DFT results

Compound; Case; Method; Remark; Result
non-crystalline In–Ga–Zn oxide with [In]:[Ga]:[Zn] = 2:1:3; "O atom (bonded to 3 In and 1 Zn; to 2 In and 1 Zn without the defect; 2.62 Å from the defect) at an O vacancy holding two H (charge 0; as two H on metals; the missing O was bonded to 1 In and 2 Zn; nearest metals Zn at 2.2 Å, In at 2.2 Å, Zn at 2.4 Å, In at 2.9 Å and Zn at 3.2 Å)"; DFT-r2SCAN; "not checked against measurements; a learned potential made the glass; with the core hole its sign may differ"; "initial-state ΔBE(O 1s) vs. the O mean in the defect-free film -0.07 eV; ΔEB(O 1s, initial state) with respect to the same site in the defect-free cell -0.25 eV"
non-crystalline In–Ga–Zn oxide with [In]:[Ga]:[Zn] = 1:2:1; "O atom (bonded to 1 In and 2 Ga; 2.85 Å from the defect) at interstitial H (charge -1; as a hydroxyl; nearest metals Ga at 2.3 Å, In at 2.5 Å, Ga at 2.6 Å, In at 2.8 Å and Ga at 2.9 Å)"; DFT-r2SCAN; "not checked against measurements; a learned potential made the glass; it may ionize in a larger cell; metals trap two of the electrons, and in HSE06 such forms are almost never as stable as charge +1; includes a lasting rearrangement of the glass; without the cell's charged background, about 0.2 eV higher per unit of positive charge; with the core hole its sign may differ"; "initial-state ΔBE(O 1s) vs. the O mean in the defect-free film 0.32 eV; ΔEB(O 1s, initial state) with respect to the same site in the defect-free cell -0.07 eV"
a-In-Ga-O (cation ratio In:Ga = 3:1); "O atom (of a hydroxyl; neighbours In at 2.21 Å (which has 6 O), In at 2.25 Å (6 O), In at 2.41 Å (7 O); H at 0.973 Å; 0.97 Å from the defect) at interstitial H (charge +1; as a hydroxyl; nearest metals In at 2.7 Å, In at 2.8 Å, In at 2.8 Å, Ga at 3.0 Å and In at 3.2 Å)"; DFT-r2SCAN; "not checked against measurements; a learned potential made the glass; includes a lasting rearrangement of the glass; without the cell's charged background, about 0.2 eV higher per unit of positive charge; with the core hole its sign may differ"; "initial-state ΔBE(O 1s) vs. the O mean in the defect-free film 0.77 eV; ΔEB(O 1s, initial state) with respect to the same site in the defect-free cell 0.81 eV"
amorphous In-Ga-Zn oxide (In:Ga:Zn = 4:2:3); "O atom (bonded to 3 In and 1 Zn; 2.88 Å from the defect) at an O vacancy holding one H (charge +1; as H on metal; the missing O was bonded to 2 In and 2 Ga; nearest metals Ga at 1.8 Å, Ga at 2.1 Å, In at 2.5 Å, In at 2.5 Å and Zn at 3.2 Å)"; DFT-r2SCAN; "not checked against measurements; a learned potential made the glass; without the cell's charged background, about 0.2 eV higher per unit of positive charge; with the core hole its sign may differ"; "initial-state ΔBE(O 1s) vs. the O mean in the defect-free film 0.32 eV; ΔEB(O 1s, initial state) with respect to the same site in the defect-free cell 0.40 eV"
non-crystalline In–Ga–Zn oxide with [In]:[Ga]:[Zn] = 1:3:2; "O atom (bonded to 1 In and 2 Ga; 2.48 Å from the defect) at an O vacancy (charge +2; the missing O was bonded to 1 In, 1 Ga and 1 Zn; nearest metals In at 2.4 Å, Zn at 2.4 Å, Ga at 3.2 Å, Ga at 3.3 Å and In at 3.4 Å)"; DFT-r2SCAN; "not checked against measurements; a learned potential made the glass; includes a lasting rearrangement of the glass; without the cell's charged background, about 0.2 eV higher per unit of positive charge; with the core hole its sign may differ"; "initial-state ΔBE(O 1s) vs. the O mean in the defect-free film -0.12 eV; ΔEB(O 1s, initial state) with respect to the same site in the defect-free cell 0.17 eV"
amorphous InGaZnO4; "O atom (bonded to 1 In, 1 Ga and 2 Zn; 2.72 Å from the defect) at interstitial H (charge -1; as a hydroxyl; nearest metals Zn at 2.3 Å, Zn at 2.5 Å, Zn at 2.6 Å, In at 2.7 Å and Ga at 3.3 Å)"; DFT-r2SCAN; "not checked against measurements; a learned potential made the glass; it may ionize in a larger cell; metals trap two of the electrons, and in HSE06 such forms are almost never as stable as charge +1; without the cell's charged background, about 0.2 eV higher per unit of positive charge; with the core hole its sign may differ"; "initial-state ΔBE(O 1s) vs. the O mean in the defect-free film 0.13 eV; ΔEB(O 1s, initial state) with respect to the same site in the defect-free cell 0.30 eV"
non-crystalline In–Ga–Zn oxide with [In]:[Ga]:[Zn] = 1:1:2; "O atom (bonded to 2 Ga and 2 Zn; 2.51 Å from the defect) at interstitial H (charge -1; as H on metal; nearest metals Zn at 1.7 Å, Ga at 1.7 Å, Zn at 2.9 Å, Zn at 3.0 Å and In at 3.3 Å)"; DFT-r2SCAN; "not checked against measurements; a learned potential made the glass; usually not the lowest form at this charge; includes a lasting rearrangement of the glass; without the cell's charged background, about 0.2 eV higher per unit of positive charge; with the core hole its sign may differ"; "initial-state ΔBE(O 1s) vs. the O mean in the defect-free film -0.10 eV; ΔEB(O 1s, initial state) with respect to the same site in the defect-free cell -0.12 eV"
a-In-Ga-O (cation ratio In:Ga = 1:1); "O atom (bonded to 1 In and 2 Ga; 3.34 Å from the defect) at interstitial H (charge -1; as a hydroxyl; nearest metals Ga at 2.3 Å, In at 2.5 Å, In at 2.8 Å, In at 3.1 Å and In at 3.4 Å)"; DFT-r2SCAN; "not checked against measurements; a learned potential made the glass; metals trap two of the electrons, and in HSE06 such forms are almost never as stable as charge +1; includes a lasting rearrangement of the glass; without the cell's charged background, about 0.2 eV higher per unit of positive charge; with the core hole its sign may differ"; "initial-state ΔBE(O 1s) vs. the O mean in the defect-free film 0.39 eV; ΔEB(O 1s, initial state) with respect to the same site in the defect-free cell 0.05 eV"
non-crystalline In–Ga–Zn oxide with [In]:[Ga]:[Zn] = 3:2:1; "O atom (bonded to 1 In, 1 Ga and 1 Zn; 2.72 Å from the defect) at an O vacancy holding one H (charge -1; as H on metal; the missing O was bonded to 2 In and 1 Zn; nearest metals In at 2.0 Å, Zn at 2.3 Å, In at 2.5 Å, Ga at 2.8 Å and Ga at 3.4 Å)"; DFT-r2SCAN; "not checked against measurements; a learned potential made the glass; it may ionize in a larger cell; metals trap two of the electrons, and in HSE06 such forms are almost never as stable as charge +1; without the cell's charged background, about 0.2 eV higher per unit of positive charge; with the core hole its sign may differ"; "initial-state ΔBE(O 1s) vs. the O mean in the defect-free film -0.18 eV; ΔEB(O 1s, initial state) with respect to the same site in the defect-free cell 0.47 eV"
non-crystalline In–Ga–Zn oxide with [In]:[Ga]:[Zn] = 3:1:1; "O atom (bonded to 4 In; 2.99 Å from the defect) (the lower in shift of 2 such) at interstitial H (charge -1; as H on metal; nearest metals In at 2.0 Å, In at 2.0 Å, In at 2.8 Å, In at 2.9 Å and In at 3.0 Å)"; DFT-r2SCAN; "not checked against measurements; a learned potential made the glass; usually not the lowest form at this charge; includes a lasting rearrangement of the glass; without the cell's charged background, about 0.2 eV higher per unit of positive charge; with the core hole its sign may differ"; "initial-state ΔBE(O 1s) vs. the O mean in the defect-free film -0.32 eV; ΔEB(O 1s, initial state) with respect to the same site in the defect-free cell -0.06 eV"
non-crystalline In–Ga–Zn oxide with [In]:[Ga]:[Zn] = 1:3:6; "O atom (of a hydroxyl; neighbours Zn at 1.93 Å (which has 4 O), Zn at 1.98 Å (4 O); H at 0.980 Å; 0.98 Å from the defect) at interstitial H (charge -1; as a hydroxyl; nearest metals Zn at 2.4 Å, Zn at 2.5 Å, Zn at 2.6 Å, Ga at 2.6 Å and Zn at 3.0 Å)"; DFT-r2SCAN; "not checked against measurements; a learned potential made the glass; metals trap two of the electrons, and in HSE06 such forms are almost never as stable as charge +1; includes a lasting rearrangement of the glass; without the cell's charged background, about 0.2 eV higher per unit of positive charge; with the core hole its sign may differ"; "initial-state ΔBE(O 1s) vs. the O mean in the defect-free film 0.34 eV; ΔEB(O 1s, initial state) with respect to the same site in the defect-free cell 0.10 eV"
a-In-Zn-O (cation ratio In:Zn = 2:1); "O atom (bonded to 4 In; 2.58 Å from the defect) at an O vacancy (charge +2; the missing O was bonded to 3 In; nearest metals In at 2.2 Å, In at 2.4 Å, In at 2.6 Å, In at 3.2 Å and Zn at 3.3 Å)"; DFT-r2SCAN; "not checked against measurements; a learned potential made the glass; without the cell's charged background, about 0.2 eV higher per unit of positive charge; with the core hole its sign may differ"; "initial-state ΔBE(O 1s) vs. the O mean in the defect-free film 0.12 eV; ΔEB(O 1s, initial state) with respect to the same site in the defect-free cell 0.40 eV"
a-Ga-Zn-O (cation ratio Ga:Zn = 5:1); "O atom (bonded to 3 Ga; 2.60 Å from the defect) at an O vacancy holding one H (charge -1; as H on metal; the missing O was bonded to 3 Ga; nearest metals Ga at 1.5 Å, Ga at 1.7 Å, Ga at 2.1 Å, Ga at 3.2 Å and Ga at 3.4 Å)"; DFT-r2SCAN; "not checked against measurements; a learned potential made the glass; metals trap two of the electrons, and in HSE06 such forms are almost never as stable as charge +1; without the cell's charged background, about 0.2 eV higher per unit of positive charge; with the core hole its sign may differ"; "initial-state ΔBE(O 1s) vs. the O mean in the defect-free film 0.06 eV; ΔEB(O 1s, initial state) with respect to the same site in the defect-free cell 0.05 eV"
non-crystalline In–Ga–Zn oxide with [In]:[Ga]:[Zn] = 3:1:2; O atom (neighbours Zn at 1.90 Å (which has 4 O), In at 2.15 Å (5 O), In at 2.17 Å (6 O), In at 2.35 Å (6 O)), defect-free, quenched sample 3; DFT-r2SCAN; "not checked against measurements; a learned potential made the glass"; initial-state ΔBE(O 1s) vs. the O mean in the defect-free film 0.65 eV
amorphous In-Ga-Zn oxide (In:Ga:Zn = 2:1:1); "O atom (bonded to 2 In and 1 Ga; 3.20 Å from the defect) at an O vacancy (charge +2; the missing O was bonded to 2 In and 1 Ga; nearest metals In at 2.3 Å, Ga at 2.4 Å, In at 2.4 Å, In at 2.7 Å and Ga at 3.5 Å)"; DFT-r2SCAN; "not checked against measurements; a learned potential made the glass; includes a lasting rearrangement of the glass; without the cell's charged background, about 0.2 eV higher per unit of positive charge; with the core hole its sign may differ"; "initial-state ΔBE(O 1s) vs. the O mean in the defect-free film 0.68 eV; ΔEB(O 1s, initial state) with respect to the same site in the defect-free cell 0.25 eV"
amorphous In2O3; "O atom (bonded to 4 In; 3.91 Å from the defect) at interstitial H (charge +1; as a hydroxyl; nearest metals In at 2.6 Å, In at 2.6 Å, In at 2.9 Å, In at 3.0 Å and In at 3.2 Å)"; DFT-r2SCAN; "not checked against measurements; a learned potential made the glass; without the cell's charged background, about 0.2 eV higher per unit of positive charge; with the core hole its sign may differ"; "initial-state ΔBE(O 1s) vs. the O mean in the defect-free film 0.28 eV; ΔEB(O 1s, initial state) with respect to the same site in the defect-free cell 0.06 eV"